Relaxed structures from a DFT study of interstitial O near the interface of Al2O3 on Ge(001)

They can include metastable forms and reference structures, such as a clean host or a free molecule. Learned potentials proposed many of the starting structures, and made any amorphous part.

A periodic cell (Al52Ge96H4O91, charge +1, net moment 1 μB), relaxed in r2SCAN:
243
Lattice="11.3521 0 0 0 11.3521 0 0.9681 0.4424 29.8057" pbc="T T T"
O 8.533 8.683 0.11
Ge 4.815 10.998 0.067
Ge 2.037 1.981 0.546
Ge 4.419 4.211 0.477
Ge 7.481 1.486 0.627
O 5.414 9.438 0.614
Ge 10.608 4.841 0.715
Ge 1.051 6.535 0.802
Ge 7.526 7.326 0.83
Ge 9.88 9.668 0.877
Ge 3.35 0.384 1.911
Ge 5.995 2.949 1.946
Ge 0.279 3.029 1.931
Ge 3.064 5.719 1.924
Ge 8.735 0.053 2.122
Ge 8.9 5.785 2.115
Ge 0.241 8.456 2.101
Ge 5.922 8.606 2.075
Ge 1.758 10.129 3.206
Ge 10.243 1.535 3.359
Ge 7.344 4.413 3.399
Ge 4.407 7.193 3.37
Ge 4.645 1.623 3.523
Ge 1.745 4.31 3.461
Ge 7.328 10.034 3.54
Ge 10.179 7.222 3.636
Ge 0.345 0.134 4.762
Ge 8.795 2.963 4.795
Ge 5.921 5.843 4.811
Ge 3.062 8.685 4.773
Ge 5.968 0.139 4.93
Ge 3.15 2.961 4.917
Ge 0.311 5.746 4.888
Ge 8.754 8.654 4.972
Ge 4.509 10.045 6.248
Ge 10.248 10.106 6.25
Ge 1.717 1.521 6.277
Ge 7.413 1.563 6.288
Ge 4.552 4.42 6.281
Ge 10.212 4.352 6.262
Ge 1.688 7.246 6.251
Ge 7.332 7.207 6.31
Ge 8.837 0.152 7.703
Ge 0.278 2.95 7.684
Ge 5.971 2.985 7.69
Ge 3.125 5.841 7.682
Ge 8.798 5.782 7.68
Ge 0.264 8.648 7.68
Ge 5.926 8.655 7.697
Ge 3.126 11.455 7.694
Ge 4.552 1.54 9.101
Ge 10.233 1.561 9.13
Ge 1.702 4.396 9.089
Ge 7.402 4.377 9.106
Ge 4.528 7.242 9.11
Ge 10.199 7.219 9.11
Ge 1.694 10.053 9.086
Ge 7.379 10.073 9.095
Ge 3.095 2.939 10.515
Ge 8.8 2.963 10.546
Ge 5.983 5.823 10.479
Ge 11.642 5.812 10.539
Ge 3.09 8.645 10.512
Ge 8.776 8.646 10.537
Ge 5.993 11.507 10.548
Ge 11.668 11.49 10.51
Ge 4.562 4.391 11.831
Ge 10.251 4.347 11.948
Ge 4.503 10.075 11.882
Ge 10.226 10.107 11.887
Ge 1.694 1.518 11.997
Ge 7.425 1.557 12.012
Ge 7.342 7.216 11.959
Ge 1.692 7.264 11.971
Ge 5.933 3.034 13.327
Ge 3.169 5.774 13.267
Ge 8.832 5.787 13.33
Ge 5.862 8.667 13.322
Ge 11.614 8.758 13.361
Ge 3.135 11.435 13.41
Ge 8.936 11.509 13.422
Ge 11.563 2.87 13.454
Ge 7.352 10.084 14.618
Ge 4.648 1.485 14.746
Ge 1.8 4.311 14.652
Ge 10.193 7.303 14.702
Ge 7.462 4.327 14.769
Ge 4.466 7.204 14.759
Ge 1.631 10.146 14.912
Ge 10.136 1.627 15.117
Ge 11.759 5.872 15.85
Ge 6.429 0.46 16.012
Ge 6.267 6.058 16.007
Ge 8.56 8.577 16.047
Ge 3.107 2.794 16.118
Ge 2.76 8.35 16.181
Ge 7.864 2.474 16.422
Ge 0.572 0.45 16.597
O 7.469 7.238 16.678
O 1.488 7.051 16.841
H 11.034 5.178 17.015
O 1.762 1.912 17.1
O 6.363 3.133 17.383
O 9.097 9.51 17.391
H 5.924 11.535 17.418
O 3.575 9.132 17.473
O 3.582 3.55 17.656
O 5.776 5.848 17.729
O 8.689 2.311 18.07
O 11.707 11.002 18.101
O 6.466 9.148 18.198
Al 5.233 4.23 18.416
Al 1.828 3.153 18.593
Al 0.989 6.753 18.616
Al 6.589 7.35 18.573
Al 4.774 9.174 18.702
O 1.685 5.084 18.821
Al 7.041 2.404 19.015
O 11.397 3.057 18.992
Al 8.35 9.369 19.005
O 5.776 1.257 19.214
O 1.271 8.33 19.192
O 10.746 6.202 19.346
O 8.136 7.574 19.398
Al 11.694 9.777 19.407
Al 9.859 2.211 19.562
O 5.048 7.675 19.587
O 6.587 3.951 19.728
O 4.354 4.779 19.842
O 10.059 9.159 19.844
O 4.446 10.393 19.935
Al 11.187 4.574 20.058
O 7.7 10.65 20.059
O 2.485 3.005 20.236
Al 6.015 11.282 20.234
Al 9.782 7.431 20.346
O 8.097 1.888 20.375
Al 2.701 4.922 20.356
O 10.249 0.686 20.567
O 9.761 3.729 20.705
O 1.349 10.695 20.709
O 2.948 6.574 21.098
Al 3.088 10.473 21.103
Al 5.619 4.421 21.152
O 1.052 4.965 21.299
Al 4.521 7.494 21.285
Al 8.525 11.654 21.38
Al 8.412 3.107 21.647
Al 11.605 0.435 21.671
O 5.652 6.121 21.705
O 11.163 7.381 21.733
O 8.773 6.968 21.826
Al 2.716 2.38 21.884
Al 1.392 6.616 21.947
O 3.446 0.648 22.027
O 3.506 8.987 22.012
O 6.267 11.53 22
O 4.563 3.289 22.068
O 6.242 8.509 22.119
O 0.955 1.892 22.33
O 7.253 4.202 22.349
Al 7.07 6.974 22.294
O 8.818 1.656 22.604
O 8.491 10.328 22.702
Al 4.907 0.599 23.073
Al 10.032 7.1 23.072
Al 6.756 9.853 23.139
O 11.261 10.877 23.169
O 2.57 3.246 23.501
O 1.716 6.713 23.608
Al 4.291 3.456 23.818
Al 3.847 9.06 23.769
O 5.107 10.373 23.876
O 7.397 6.431 23.96
Al 9.752 10.242 23.999
Al 0.891 2.691 24.059
Al 7.108 4.577 24.114
O 10.383 5.779 24.241
O 9.991 8.447 24.2
O 4.825 1.826 24.323
Al 8.865 1.827 24.32
O 10.293 2.893 24.447
O 4.445 7.59 24.378
O 5.301 4.766 24.526
O 7.37 2.758 24.594
O 2.586 10.01 24.65
Al 1.042 10.898 24.569
Al 12.129 5.921 24.74
O 7.133 9.107 24.861
O 9.028 11.56 25.03
O 1.316 1.222 25.053
O 0.885 4.236 25.192
Al 9.933 4.402 25.409
Al 4.895 6.332 25.437
Al 7.64 7.45 25.387
O 11.214 10.059 25.603
O 8.155 4.713 25.691
Al 10.709 8.246 25.965
Al 5.174 1.471 26.062
O 12.01 6.969 26.164
O 6.58 11.733 26.194
Al 6.428 9.973 26.297
Al 7.302 3.244 26.354
O 9.034 7.629 26.435
Al 3.253 10.13 26.374
O 3.725 0.565 26.466
O 6.338 6.85 26.473
Al 2.119 1.425 26.745
O 2.772 3.076 26.661
O 3.761 5.859 26.71
O 5.646 2.985 26.834
Al 8.395 11.682 26.772
O 8.528 2.156 26.922
Al 0.927 3.835 26.967
O 2.782 8.486 26.95
O 4.894 9.589 26.994
O 10.466 4.063 27.063
O 1.696 10.961 27.242
Al 2.143 6.824 27.278
O 7.911 9.967 27.359
O 11.945 2.159 27.486
Al 11.262 10.564 27.453
Al 3.484 4.326 27.607
O 9.986 11.744 27.623
O 10.694 8.905 27.675
Al 10.157 2.284 27.773
O 1.796 5.07 27.894
Al 8.963 8.657 27.97
Al 6.393 6.756 28.275
Al 3.902 8.603 28.429
H 5.17 11.386 28.502
O 6.32 5.114 28.893
O 7.983 7.429 28.913
O 2.587 1.354 29.041
O 2.447 7.394 28.974
O 5.145 7.596 29.042
Al 2.149 11.023 29.008
H 10.956 5.035 29.161
O 11.788 10.747 29.325
O 3.97 3.755 29.375
O 3.366 9.943 29.442
O 7.264 1.028 29.466
O 9.675 2.652 29.45

A periodic cell (Al52Ge96H4O91), relaxed in r2SCAN:
243
Lattice="11.3521 0 0 0 11.3521 0 0.9681 0.4424 29.8057" pbc="T T T"
Ge 5.015 10.609 0.441
Ge 4.383 4.225 0.484
Ge 2.055 1.957 0.57
Ge 7.492 1.437 0.711
Ge 10.575 4.825 0.722
Ge 1.075 6.45 0.751
Ge 7.397 7.433 0.792
Ge 9.716 9.678 0.791
Ge 3.475 0.465 1.946
Ge 6.032 3.008 1.924
Ge 11.327 8.291 1.866
Ge 0.293 3.026 1.958
Ge 3.065 5.737 1.97
Ge 5.795 8.8 1.974
Ge 8.863 5.89 2.088
O 0.871 9.834 2.078
Ge 8.784 0.063 2.204
Ge 4.447 7.268 3.344
Ge 10.29 1.551 3.415
Ge 7.37 4.469 3.373
Ge 1.962 10.425 3.365
Ge 4.739 1.709 3.543
Ge 1.756 4.314 3.491
Ge 7.323 10.007 3.536
Ge 10.181 7.215 3.677
Ge 8.808 3.001 4.787
Ge 5.944 5.891 4.791
Ge 3.084 8.703 4.783
Ge 0.397 0.24 4.88
Ge 6.005 0.156 4.927
Ge 3.19 2.989 4.936
Ge 0.333 5.758 4.909
Ge 8.778 8.685 4.983
Ge 7.435 1.592 6.294
Ge 10.219 4.38 6.28
Ge 4.577 4.472 6.283
Ge 7.352 7.242 6.321
Ge 1.703 7.274 6.269
Ge 4.522 10.087 6.259
Ge 10.273 10.14 6.271
Ge 1.759 1.607 6.367
Ge 3.152 0.135 7.725
Ge 8.858 0.188 7.711
Ge 0.29 3.014 7.73
Ge 5.987 3.017 7.687
Ge 8.806 5.812 7.69
Ge 3.144 5.872 7.692
Ge 0.278 8.673 7.694
Ge 5.944 8.695 7.7
Ge 4.575 1.576 9.123
Ge 1.717 4.447 9.126
Ge 7.417 4.399 9.117
Ge 10.21 7.244 9.128
Ge 4.547 7.277 9.118
Ge 1.709 10.078 9.103
Ge 7.397 10.108 9.107
Ge 10.252 1.589 9.151
Ge 11.681 0.159 10.519
Ge 3.098 2.961 10.526
Ge 5.994 5.847 10.476
Ge 3.104 8.666 10.517
Ge 8.786 8.671 10.543
Ge 6.018 0.188 10.559
Ge 8.811 2.986 10.555
Ge 11.653 5.848 10.566
Ge 4.568 4.416 11.831
Ge 4.517 10.102 11.884
Ge 10.232 10.132 11.898
Ge 1.693 1.541 12.018
Ge 7.443 1.583 12.033
Ge 10.257 4.368 11.966
Ge 7.352 7.233 11.966
Ge 1.703 7.298 11.993
Ge 5.936 3.06 13.318
Ge 3.177 5.794 13.264
Ge 8.828 5.797 13.335
Ge 5.869 8.685 13.312
Ge 11.623 8.786 13.367
Ge 3.145 11.448 13.405
Ge 8.954 11.529 13.429
Ge 11.556 2.879 13.469
Ge 1.808 4.324 14.645
Ge 7.359 10.1 14.611
Ge 4.657 1.505 14.734
Ge 10.196 7.319 14.695
Ge 7.453 4.337 14.783
Ge 4.474 7.223 14.764
Ge 1.643 10.168 14.928
Ge 10.128 1.639 15.163
Ge 11.764 5.886 15.835
Ge 6.455 0.501 15.987
Ge 6.258 6.067 15.992
Ge 8.556 8.582 16.036
Ge 3.109 2.797 16.106
Ge 2.769 8.366 16.162
Ge 7.93 2.485 16.379
Ge 0.566 0.443 16.574
O 7.468 7.241 16.678
O 1.492 7.061 16.834
H 11.037 5.191 17
O 1.769 1.911 17.09
O 6.372 3.135 17.376
O 9.095 9.507 17.388
H 5.954 11.534 17.385
O 3.568 9.132 17.478
O 3.581 3.549 17.649
O 5.771 5.848 17.72
O 8.699 2.322 18.062
O 11.707 10.995 18.089
O 6.463 9.146 18.198
Al 5.243 4.222 18.397
Al 1.835 3.14 18.574
Al 0.988 6.749 18.597
Al 6.588 7.343 18.554
Al 4.771 9.167 18.697
O 1.682 5.079 18.813
Al 7.041 2.402 18.982
O 11.403 3.049 18.98
Al 8.34 9.362 18.993
O 5.766 1.268 19.221
O 1.263 8.318 19.2
O 10.744 6.196 19.333
O 8.13 7.567 19.393
Al 11.689 9.772 19.387
Al 9.861 2.206 19.537
O 5.046 7.667 19.582
O 6.6 3.945 19.73
O 4.357 4.761 19.83
O 10.054 9.154 19.84
O 4.442 10.385 19.933
Al 11.19 4.566 20.037
O 7.69 10.644 20.048
O 2.481 2.994 20.227
Al 6.007 11.284 20.223
O 8.098 1.872 20.348
Al 2.702 4.912 20.34
Al 9.779 7.423 20.331
O 10.253 0.678 20.552
O 9.761 3.722 20.687
O 1.344 10.683 20.702
Al 5.613 4.405 21.138
O 2.95 6.559 21.095
Al 3.081 10.459 21.095
O 1.051 4.951 21.287
Al 4.522 7.485 21.279
Al 8.537 11.645 21.347
Al 8.4 3.099 21.611
Al 11.602 0.421 21.66
O 5.645 6.103 21.699
O 11.16 7.363 21.726
O 8.767 6.952 21.814
Al 2.707 2.37 21.874
Al 1.389 6.598 21.936
O 3.432 0.635 22.023
O 3.496 8.977 22.013
O 6.245 11.503 21.999
O 4.554 3.275 22.061
O 6.228 8.489 22.1
O 0.948 1.875 22.329
O 7.25 4.184 22.342
Al 7.064 6.955 22.278
O 8.806 1.647 22.575
O 8.485 10.313 22.669
Al 4.888 0.579 23.072
Al 10.026 7.075 23.058
Al 6.742 9.848 23.101
O 11.249 10.864 23.162
O 2.56 3.228 23.5
O 1.704 6.676 23.601
Al 4.282 3.436 23.809
Al 3.83 9.048 23.773
O 7.387 6.41 23.945
O 5.095 10.354 23.874
Al 9.734 10.219 23.971
Al 0.883 2.664 24.058
Al 7.101 4.556 24.101
O 10.366 5.75 24.229
O 9.988 8.428 24.18
O 4.805 1.806 24.322
Al 8.848 1.804 24.288
O 10.277 2.863 24.438
O 4.425 7.566 24.363
O 5.295 4.744 24.515
O 7.357 2.73 24.58
Al 1.025 10.881 24.566
Al 12.112 5.886 24.728
O 2.568 9.996 24.654
O 7.121 9.093 24.819
O 9.005 11.537 24.998
O 1.295 1.201 25.064
O 0.862 4.203 25.192
Al 9.916 4.369 25.401
Al 4.883 6.309 25.418
Al 7.624 7.444 25.361
O 11.207 10.03 25.601
O 8.139 4.683 25.681
Al 10.701 8.223 25.951
Al 5.142 1.449 26.065
O 11.994 6.939 26.147
Al 6.39 9.955 26.246
O 6.551 11.715 26.177
Al 7.281 3.211 26.338
O 6.32 6.846 26.45
O 9.021 7.612 26.402
Al 3.21 10.119 26.395
O 3.7 0.548 26.476
O 2.746 3.045 26.681
O 3.75 5.83 26.691
Al 8.368 11.648 26.737
Al 2.096 1.392 26.773
O 5.626 2.963 26.825
O 8.481 2.117 26.941
O 2.741 8.46 26.947
O 4.86 9.561 26.94
Al 0.899 3.796 26.969
O 10.436 4.014 27.054
Al 2.139 6.787 27.248
O 7.876 9.932 27.303
O 1.679 10.942 27.27
Al 11.249 10.534 27.449
O 11.922 2.127 27.51
Al 3.461 4.307 27.612
O 9.96 11.706 27.578
O 10.68 8.866 27.672
Al 10.124 2.236 27.774
O 1.764 5.048 27.868
Al 8.937 8.643 27.935
Al 6.384 6.774 28.252
Al 3.899 8.569 28.401
O 6.2 5.143 28.85
O 2.599 7.245 28.942
O 7.994 7.375 28.875
H 5.487 10.606 28.897
O 2.579 1.314 29.091
O 5.272 7.767 29.057
Al 2.103 10.989 29.082
H 10.932 4.937 29.181
O 11.718 10.749 29.303
O 9.627 2.578 29.446
O 3.938 3.753 29.385
O 3.31 9.87 29.399
O 7.333 0.759 29.694
O 9.281 9.265 29.794

A periodic cell (Al52Ge96H4O91, charge -1, net moment 1 μB), relaxed in r2SCAN:
243
Lattice="11.3521 0 0 0 11.3521 0 0.9681 0.4424 29.8057" pbc="T T T"
Ge 5.055 10.643 0.427
Ge 2.091 1.991 0.548
Ge 4.413 4.25 0.465
Ge 7.517 1.461 0.701
Ge 10.596 4.849 0.724
Ge 1.096 6.473 0.746
Ge 7.42 7.46 0.791
Ge 9.74 9.701 0.791
Ge 3.499 0.49 1.917
Ge 0.314 3.036 1.935
Ge 6.052 3.031 1.913
Ge 11.357 8.318 1.868
Ge 3.088 5.755 1.958
Ge 5.813 8.827 1.963
Ge 8.881 5.914 2.082
O 0.904 9.863 2.059
Ge 8.803 0.088 2.201
Ge 4.464 7.293 3.333
Ge 10.314 1.576 3.408
Ge 7.387 4.494 3.364
Ge 1.994 10.459 3.355
Ge 4.754 1.73 3.528
Ge 1.77 4.331 3.476
Ge 7.338 10.03 3.53
Ge 10.199 7.24 3.672
Ge 8.813 3.012 4.769
Ge 5.954 5.907 4.78
Ge 3.08 8.716 4.757
Ge 6.011 0.174 4.918
Ge 0.413 0.252 4.865
Ge 3.201 3.005 4.924
Ge 0.345 5.775 4.901
Ge 8.791 8.706 4.979
Ge 4.523 10.097 6.242
Ge 7.446 1.611 6.284
Ge 10.223 4.394 6.267
Ge 4.588 4.489 6.274
Ge 1.717 7.293 6.26
Ge 7.361 7.259 6.313
Ge 10.289 10.162 6.266
Ge 1.768 1.624 6.359
Ge 3.158 0.146 7.716
Ge 8.86 0.198 7.698
Ge 0.292 3.028 7.723
Ge 5.987 3.026 7.673
Ge 8.81 5.824 7.683
Ge 3.146 5.878 7.678
Ge 0.281 8.681 7.679
Ge 5.945 8.708 7.691
Ge 4.581 1.591 9.117
Ge 10.254 1.599 9.143
Ge 7.415 4.409 9.107
Ge 1.723 4.462 9.119
Ge 4.548 7.283 9.107
Ge 10.216 7.258 9.119
Ge 1.708 10.088 9.093
Ge 7.402 10.123 9.099
Ge 6.014 0.194 10.549
Ge 11.679 0.166 10.514
Ge 3.089 2.961 10.512
Ge 8.81 2.994 10.546
Ge 5.99 5.853 10.469
Ge 3.102 8.672 10.506
Ge 8.78 8.674 10.527
Ge 11.65 5.853 10.556
Ge 4.56 4.417 11.821
Ge 4.514 10.109 11.877
Ge 10.225 10.136 11.89
Ge 1.691 1.551 12.016
Ge 7.439 1.589 12.026
Ge 10.255 4.376 11.961
Ge 7.351 7.242 11.958
Ge 1.7 7.304 11.986
Ge 5.931 3.066 13.312
Ge 3.168 5.794 13.259
Ge 8.814 5.796 13.322
Ge 5.856 8.68 13.299
Ge 11.617 8.79 13.363
Ge 3.132 11.446 13.391
Ge 8.942 11.528 13.426
Ge 11.54 2.877 13.462
Ge 1.793 4.324 14.64
Ge 7.339 10.098 14.603
Ge 4.647 1.505 14.719
Ge 10.184 7.316 14.682
Ge 7.46 4.329 14.785
Ge 4.469 7.221 14.759
Ge 1.648 10.166 14.928
Ge 10.123 1.637 15.164
Ge 11.74 5.877 15.83
Ge 6.432 0.496 15.982
Ge 6.252 6.058 15.981
Ge 8.546 8.58 16.021
Ge 3.1 2.796 16.094
Ge 2.76 8.354 16.159
Ge 7.938 2.46 16.371
Ge 0.563 0.433 16.572
O 7.455 7.241 16.677
O 1.463 7.054 16.836
H 11.016 5.183 16.998
O 1.767 1.906 17.092
O 6.374 3.132 17.38
O 9.094 9.497 17.379
H 5.892 11.493 17.355
O 3.56 9.111 17.485
O 3.578 3.548 17.642
O 5.767 5.845 17.715
O 8.703 2.314 18.067
O 11.714 10.99 18.094
O 6.469 9.149 18.198
Al 5.245 4.218 18.387
Al 6.595 7.34 18.535
Al 1.842 3.136 18.565
Al 0.98 6.747 18.588
Al 4.775 9.165 18.689
O 1.679 5.078 18.815
Al 7.046 2.408 18.978
O 11.41 3.047 18.981
Al 8.34 9.362 18.982
O 5.765 1.285 19.236
O 1.263 8.307 19.215
O 10.741 6.193 19.332
O 8.132 7.567 19.388
Al 11.694 9.767 19.385
Al 9.865 2.208 19.53
O 5.055 7.667 19.577
O 6.614 3.954 19.728
O 4.363 4.76 19.825
O 10.056 9.155 19.834
O 4.45 10.386 19.926
Al 11.2 4.566 20.032
O 7.699 10.649 20.041
O 2.488 2.997 20.222
Al 6.016 11.287 20.214
O 8.101 1.875 20.35
Al 2.708 4.914 20.333
Al 9.78 7.425 20.321
O 10.26 0.683 20.551
O 9.768 3.724 20.683
O 1.353 10.686 20.7
Al 5.622 4.412 21.129
O 2.961 6.56 21.09
Al 3.091 10.464 21.088
O 1.058 4.956 21.287
Al 4.53 7.488 21.271
Al 8.544 11.653 21.341
Al 8.406 3.105 21.605
Al 11.613 0.429 21.654
O 5.653 6.108 21.696
O 11.168 7.372 21.717
O 8.777 6.959 21.809
Al 2.722 2.376 21.867
Al 1.397 6.607 21.923
O 3.445 0.64 22.017
O 3.507 8.982 22.007
O 6.259 11.505 21.992
O 4.57 3.279 22.055
O 6.243 8.497 22.094
O 0.963 1.882 22.324
O 7.263 4.196 22.338
Al 7.074 6.962 22.27
O 8.816 1.654 22.573
O 8.499 10.322 22.663
Al 10.037 7.088 23.05
Al 4.903 0.586 23.064
Al 6.756 9.856 23.093
O 11.264 10.877 23.158
O 2.577 3.236 23.492
O 1.714 6.695 23.588
Al 4.299 3.444 23.803
Al 3.842 9.057 23.768
O 7.401 6.423 23.939
O 5.109 10.362 23.866
Al 9.749 10.232 23.965
Al 0.899 2.675 24.052
Al 7.116 4.568 24.096
O 10.38 5.764 24.22
O 10.002 8.442 24.172
O 4.825 1.815 24.312
Al 8.864 1.817 24.284
O 4.441 7.575 24.349
O 10.293 2.876 24.428
O 5.31 4.755 24.508
O 7.375 2.745 24.575
O 2.584 10.013 24.645
Al 1.04 10.898 24.563
Al 12.125 5.904 24.718
O 7.14 9.106 24.81
O 9.022 11.55 24.993
O 1.313 1.217 25.06
O 0.878 4.219 25.177
Al 9.933 4.383 25.389
Al 4.902 6.324 25.409
Al 7.644 7.458 25.354
O 11.223 10.045 25.594
O 8.156 4.698 25.672
Al 10.718 8.242 25.944
Al 5.165 1.462 26.056
O 12.009 6.957 26.134
Al 6.412 9.969 26.239
O 6.572 11.728 26.167
Al 7.302 3.227 26.333
O 6.34 6.861 26.438
O 9.04 7.63 26.396
Al 3.228 10.139 26.389
O 3.721 0.567 26.466
O 2.764 3.068 26.666
O 3.766 5.851 26.678
Al 8.389 11.663 26.735
Al 2.119 1.412 26.777
O 5.649 2.975 26.814
O 8.505 2.132 26.928
O 2.758 8.477 26.929
O 4.879 9.574 26.92
Al 0.916 3.815 26.956
O 10.454 4.032 27.04
Al 2.153 6.809 27.238
O 7.898 9.948 27.293
O 1.698 10.961 27.262
Al 11.273 10.55 27.449
O 11.941 2.148 27.5
Al 3.472 4.333 27.601
O 9.984 11.723 27.569
O 10.703 8.882 27.664
Al 10.145 2.254 27.767
O 1.777 5.071 27.849
Al 8.961 8.662 27.935
Al 6.412 6.791 28.242
Al 3.915 8.584 28.387
O 6.245 5.159 28.833
O 2.61 7.27 28.93
O 8.015 7.402 28.869
H 5.524 10.623 28.89
O 5.287 7.776 29.035
O 2.604 1.342 29.065
Al 2.126 11.016 29.081
H 10.96 4.977 29.175
O 3.967 3.792 29.346
O 11.741 10.77 29.296
O 9.653 2.602 29.435
O 3.337 9.895 29.37
O 7.377 0.782 29.658
O 9.307 9.289 29.783
